compound, space group, system, theory, D(E) averaged from about 0.4 eV below to about 0.4 eV above EF [states/eV per atom]
Sr₂CuO₃ (strontium copper oxide), Immm, "point defect Cl(O) (next to 2 Cu), substitution level 1/15", r2SCAN+rVV10, 0.156